monoclinic Li2In2STe3 in C2, neutral S on the Te site (S_{Te}) (site 1 of 2), relative to the pure elements, supercell of 32 atoms
functional: HSE06 hybrid DFT
formation energy: -0.37 eV

tetragonal WCo2Al in P4/mmm
functional: EAM (force field)
shear modulus (Hill average): 47.23 GPa
Young's modulus (Hill average): 126.6 GPa
elastic constant C11: 185.6 GPa
elastic constant C12: 104.8 GPa
elastic constant C13: 120.8 GPa
elastic constant C33: 136.8 GPa

hexagonal Ni3C(11-20) surface in P6322, 4.5 Å thick film
functional: DFT (PBEsol)
density of states within about 0.2 eV of the Fermi level: 0.861 states/eV per atom

orthorhombic Ti2MnPd3Cd2 in Fmmm
functional: DFT (PBEsol)
remark: doubtful
volume: 15.6 Å³ per atom

cubic HfCo5 in F-43m, neutral Co-site vacancy (V_{Co}) (16-fold site), 24-site supercell, μ_Co at the Co-rich limit
functional: HSE06 hybrid DFT
remark: doubtful: it includes the strain energy of another functional's geometry
formation energy: 1.48 eV

orthorhombic MgVO3 in Cmcm
functional: PBEsol+SOC
largest spin moment on one atom: 0.992 μB
largest orbital moment on one atom, in size: 0.023 μB

tetragonal MgCuIn4 in I4/mcm, Ag-on-Mg substitution (Ag_{Mg}), site fraction 1/4
functional: TM
remark: doubtful: it includes the strain energy of another functional's geometry
substitution energy: -0.02 eV

trigonal CsYSnCl6 in P312
functional: DFT (PBEsol)
elastic constant C33: 10.86 GPa
elastic constant C44: 5.36 GPa
Poisson's ratio (Hill average): 0.377
longitudinal speed of sound in a polycrystal: 2.472 km/s
transverse speed of sound in a polycrystal: 1.097 km/s
elastic Debye temperature: 111.0 K

TiFe2In in P4/mmm, (110) surface, 6.4 Å film
functional: DFT (PBEsol)
remark: doubtful
calculated band gap: 0.00 eV

trigonal Zr6PdBi2 in P31m, Pb-on-Bi substitution (Pb_{Bi}), site fraction 1/6
functional: DFT (PBEsol)
density of states within about 0.4 eV of the Fermi level: 0.809 states/eV per atom

orthorhombic TaTe5 in Cmcm, two-dimensional (2D) nanosheet, 2-layer slab
functional: rVV10
remark: doubtful
work function: 4.34 eV

C40 WSi2, Co-on-Si substitution (Co_{Si}), site fraction 1/18
functional: TM
remark: doubtful: it includes the strain energy of another functional's geometry
substitution energy: 0.50 eV